We ran r²SCAN+rVV10 on the reaction In-O + HBr → In-Br + H-O of one molecule with one In-O bond in In2O3 in the amorphous state (at one 2.07 Å bond picked for a low transition state and for a low product, with the attacked In bonded to 5 O, and the leaving O to 3 In at angles of 93° and 115° to the bond, in the product) (remark: a learned potential made the glass; other bonds change too; the molecule splits at another bond first; the attacked bond doesn't fully break) and found that its partial charge of the attacked indium from Bader analysis is 1.88 e, its Bader effective charge of the departing O atom is -1.32 e, its AIM charge on the bromine atom from the reactant molecule is -0.60 e and its QTAIM charge of the transferred H atom is 0.62 e.